First-principles data

Q: What does LAK on r²SCAN geometries give for a Zn atom (bonded to 4 O; 2.82 Å from the defect) at interstitial H (charge -1; as a hydroxyl; nearest metals Ga at 2.3 Å, Zn at 2.4 Å, Zn at 2.7 Å, In at 2.8 Å and Ga at 2.8 Å) in amorphous InGaZnO_x (In/Ga/Zn molar ratio 1/3/2) (remark: such values missed their lab check; a learned potential made the glass; metals trap two of the electrons, and in HSE06 such forms are almost never as stable as charge +1; includes a lasting rearrangement of the glass)?
A: The ⁶⁷Zn C_Q is -21.1 MHz.

Q: What does harmonic transition-state theory on RPBE//rev-vdW-DF2 give for the reaction Ru(tmm)(CO)3* → Ru(CO)3* + tmm* on Al/Ru-terminated RuAl(110) (tmm: trimethylenemethane) (remark: a pose with a barely broken bond is lower; DFT didn't follow the whole path)?
A: The log10(k1/s⁻¹), forward step, T = 200 °C is 9.8, the log10(k1/s⁻¹), forward step, T = 300 °C is 10.3 and the log10(k1/s⁻¹), forward step, T = 400 °C is 10.7.

Task: estimate the r²SCAN+rVV10 result for a 5-atom Mg cluster on Ir(111) (lowest heaped or upright form).
Answer: shortest Mg-Mg distance in the cluster 2.98 Å, nearest-neighbor distance to a surface Ir atom 2.58 Å, net atomic charge summed over the cluster, Bader method 4.32 e, net Hirshfeld spin moment of the cluster 0.0 Bohr magnetons and cluster/support interaction energy with the isolated cluster kept at its adsorbed geometry (positive for attraction) 11.30 eV

Q: What does DFT-r2SCAN give for an O atom (bonded to 4 Zn; 2.61 Å from the defect) at an O vacancy with one H 4.0 Å away (charge -1; as H on metal; the missing O was bonded to 2 In and 1 Ga; the metals nearest to the vacant site are Zn at 1.7 Å, In at 2.0 Å, In at 2.5 Å, Zn at 3.0 Å and Ga at 3.5 Å) in amorphous phase of InGaZnO4 (270 K/ps quench) (remark: not checked against measurements; a learned potential made the glass; it may ionize in a larger cell; metals trap two of the electrons, and in HSE06 such forms are almost never as stable as charge +1; without the cell's charged background, about 0.2 eV higher per unit of positive charge; with the core hole its sign may differ)?
A: The O 1s binding energy shift without final-state effects, relative to the O average in the defect-free film is 0.25 eV and the O 1s binding energy shift in the initial-state approximation, relative to the same atom without the defect is 0.40 eV.

Q: What does DFT-PBEsol give for interstitial Mo in Al8Mo3 (C2/m, no. 12) (cell with β = 101°) (remark: the same calculation in r2SCAN missed its lab check on diffusion in compounds; its lowest form is Mo on Al's site plus Al interstitial; a lower path may exist)?
A: The migration barrier along the a axis is 0.85 eV, the activation energy for diffusion along a (formation + migration), stoichiometric crystal at 300 °C is 6.16 eV, the energy of the saddle point for a-axis diffusion above the unreconstructed defect configuration is 0.58 eV, the Em along b is 0.80 eV, the activation energy for diffusion along b (formation + migration), stoichiometric crystal at 300 °C is 6.11 eV and the Esp − E_unrec (∥ b), saddle point minus unreconstructed defect is 0.53 eV.

Q: What does DFT-r2SCAN give for an O atom (bonded to 1 In and 2 Ga; 2.44 Å from the defect) at interstitial H (charge +1; as a hydroxyl; nearest metals Ga at 2.4 Å, In at 2.6 Å, Ga at 3.1 Å, Ga at 3.2 Å and In at 3.2 Å) in amorphous indium-gallium oxide (1:2 In:Ga) (remark: not checked against measurements; a learned potential made the glass; includes a lasting rearrangement of the glass; without the cell's charged background, about 0.2 eV higher per unit of positive charge; with the core hole its sign may differ)?
A: The O 1s binding energy shift without final-state effects, relative to the O average in the defect-free film is 0.15 eV and the O 1s binding energy shift in the initial-state approximation, relative to the same atom without the defect is -0.12 eV.

Q: What does DFT-HSE06 give for a pair made of an Al substitutional on Zr and a vacancy on the O sublattice in m-zirconium dioxide (charge 0, spin 1/2, on the O site with 3 Zr at a mean 2.09 Å, about C1 symmetry, nucleus: Zr with 7 O at 2.07 to 2.29 Å, 3.4 Å from the atom with the most spin) (remark: hardly checked against measurements for such a metal; the orbital term is left out, and may be large; the isotropic part lacks core polarization)?
A: The Zr-91 spin-dipolar hyperfine constant A_dip (A∥ = A_iso + 2A_dip) is 0.47 MHz.

Q: What does DFT-r2SCAN give for an isolated 0.7 nm thick (001) slab of diplatinum silicide (Pt2Si) (I4/mmm, no. 139) (5 atomic layers, both faces Si-terminated) (remark: not checked against measurements)?
A: The energy per atom relative to the bulk crystal at 0 K (excess atoms referenced to diamond-structure Si) is 0.327 eV per atom and the excess energy normalized by nominal surface area (T = 0 K, extra atoms referred to diamond-phase Si) is 1.18 J/m^2.

Q: What does HSE06 ΔSCF on r²SCAN geometries give for a pair made of a Ga substitutional on Al and a Si substitutional on Al in alpha-aluminum oxide (charge +1, atom: Ga with 6 O at 1.88 to 2.18 Å, part of the defect) (remark: such values missed their lab check, which had only other elements)?
A: The Ga 2p XPS chemical shift vs. Ga on the Al site (q = 0) is 0.45 eV.

Task: estimate the transition-state theory on PBEsol with r²SCAN+rVV10's prefactor result for a single magnesium adatom at a close-packed step of W(110) (remark: the same calculation in r2SCAN+rVV10 missed its lab check on barriers).
Answer: jump rate per path over the step edge to the lower terrace at 25 °C 710 s⁻¹, jump rate per path over the step edge to the lower terrace at 100 °C 65000 s⁻¹, jump rate per path over the step edge to the lower terrace at 250 °C 1.1e+07 s⁻¹ and jump rate per path over the step edge to the lower terrace at 400 °C 1.9e+08 s⁻¹

Q: What does DFT (LDA) give for GaN, layered hexagonal, buckling suppressed by constraint, cation-site dopants Be (16.7%) and Zr (16.7%) (stress-free, one quasi-random Ga32Be8Zr8N48 cell) (remark: not checked against measurements)?
A: The lattice parameter a is 3.278 Å and the cell length c is 4.702 Å.

Q: What does RPBE//rev-vdW-DF2 give for HCHO/NiAl(100) (Al-terminated) (remark: the same calculation in rev-vdW-DF2 missed its lab check on binding energies)?
A: The G_ads (harmonic), 10 Pa, 200 °C is -0.72 eV, the G_ads (harmonic), 10 Pa, 300 °C is -0.46 eV and the G_ads (harmonic), 10 Pa, 400 °C is -0.20 eV.

Q: What does rev-vdW-DF2 give for an ordered monolayer of the sulfonic acid C18H38O3S (R-SO3H → RSO3* + ½ H2, R = octadecyl) on bare Ta(110) (5.21 molecules per nm², 2 per cell)?
A: The total number of gauche linkages in the tails is 0 per cell, the average number of bonds between adsorbate and surface, Nb is 3 per molecule and the average O(molecule)–Ta(surface) bond distance is 2.29 Å.

Task: estimate the DFT-r2SCAN result for a Cr interstitial defect in InAl3As4 (P-43m, no. 215) (an ordered alloy) (remark: a lower state may be missing).
Answer: unpaired electron number in the q = +2 state 4, unpaired electron number in the q = +1 state 5, Cr site-projected magnetic moment inside the PAW augmentation sphere, defect charge +2 3.32 Bohr magnetons and Cr site-projected magnetic moment inside the PAW augmentation sphere, defect charge +1 3.59 Bohr magnetons

Q: What does LC-ωPBE-D3(BJ)/SMD//B3LYP-D4 with no outer waters give for the reaction of [RuO(OH)4] with C2H2O4 in water to give [RuO2(C2O4)(H2O)] and 2 H2O (ligand, in any protonation state: oxalate) (remark: not checked against measurements, and ωB97M-V/SMD's mean absolute error on binding constants is 9.3 log units)?
A: The decadic logarithm of Keq at 25 °C is 1.2.

Q: What does HISS give for a single Cl-for-O substitution in an amorphous oxide with cation composition In:Ga:Zn = 1:1:2 (Fermi level at the conduction band minimum, against ½Cl2 and ½O2) (remark: a learned potential made the glass; not checked against measurements)?
A: The root-mean-square deviation of the formation energy from its site average, charge +1 is 0.52 eV.

Q: What does LAK ΔSCF on r²SCAN geometries give for an O atom (neighbours Ga at 1.89 Å (which has 4 O), Ga at 1.90 Å (4 O), Ga at 2.02 Å (5 O), Ga at 2.05 Å (5 O); 3.69 Å from the defect) at an O vacancy (charge +2; the missing O was bonded to 3 Ga; nearest metals Ga at 1.8 Å, Ga at 1.9 Å, Ga at 2.6 Å, Ga at 3.2 Å and Ga at 3.3 Å) in amorphous gallium-zinc oxide (5:1 Ga:Zn) (remark: not checked against measurements; a learned potential made the glass; includes a lasting rearrangement of the glass; without the cell's charged background, about 0.2 eV higher per unit of positive charge)?
A: The O 1s BE shift vs. mean O BE of the defect-free film is 0.97 eV.

Q: What does HSE06-D3(BJ)//r²SCAN+rVV10 with a ωB97M-V cluster correction give for the reaction Cl* + H* → HCl(g) (recombinative desorption) at neighbouring atoms of two dimers in one row (Ge-Cl and Si-H) on otherwise H-passivated Ge(001)-2×1 surface (2.56 nm² cell) (remark: not checked against measurements)?
A: The reaction energy with products at infinite separation is 2.79 eV.

Task: estimate the HSE06 on r²SCAN geometries result for an O atom (bonded to 3 Ga at 1.86 to 1.95 Å) (the lower in coupling of 2 such) in amorphous In-Ga oxide (In:Ga = 1:5) (defect-free, quenched sample 7) (remark: such values missed their lab check; a learned potential made the glass).
Answer: ¹⁷O quadrupolar coupling constant C_Q 5.03 MHz

Q: What does r²SCAN+rVV10 give for one Ca adatom on free-standing monolayer 1H-MoS2 with one Mo replaced by Nb (at the transition state for passing through)?
A: The shortest Ca-Nb distance is 2.94 Å and the E_def(sheet) is 7.40 eV.

Q: What does DFT-r2SCAN give for In_Si at the Si core of the Frank partial bounding an intrinsic stacking fault in silicon carbide (SiC) (P6_3mc, no. 186) (4H polytype, Burgers vector 1/4[0001], line along ⟨11-20⟩, fault plane (0001), lowest core structure found, one defect per 12.3 Å of line) (remark: this method missed its lab check in Si; the clean core has a lower form, which was corrected for)?
A: The defect–dislocation binding energy at EF = EV + 0.57 eV, positive for attraction is 3.17 eV and the defect–dislocation binding energy at EF = EV + 1.74 eV, positive for attraction is 1.87 eV.

Q: What does RPBE//rev-vdW-DF2 give for atomic Cl adsorbed on Si-terminated tetragonal MoSi2(112) precovered with 16.9 F per nm² (1.24 nm² cell) (remark: the same calculation in rev-vdW-DF2 missed its lab check on clean surfaces; the surface itself rearranges; the layer rearranges into a higher form than its reference, and a lower one may exist; the layer has a lower arrangement that the search missed; may include a further rebuilding of the surface)?
A: The adsorption energy E_ads (negative = bound) is -1.60 eV and the adsorption energy penalty vs. the clean surface (positive = weaker binding) is 1.85 eV.

Q: What does HSE06 on r²SCAN+rVV10 geometries give for Pca2₁ ZrO2 with 6.25% Ta on cation sites and 3.12% N on anion sites (stress-free, one quasi-random Zr30Ta2O62N2 cell, lowest unconstrained path found for polarization reversal in 32 formula units) (remark: not checked against measurements)?
A: The polarization switching barrier is 40.6 meV per formula unit.

Task: estimate the LDA on r²SCAN+rVV10 geometries result for a short-circuited Au(111)/HfO2(111)/Au(111) capacitor with the film in the ferroelectric Pca2_1 phase (6 cation planes thick, fcc Au strained to fit the film, abrupt single-domain model, polarization counted from cubic fluorite) (remark: not checked against measurements; the electrode is strained by up to 7.7%; an electrode reconstructed).
Answer: out-of-plane internal field E_int in the film (positive if parallel to the polarization) -3.5 MV/cm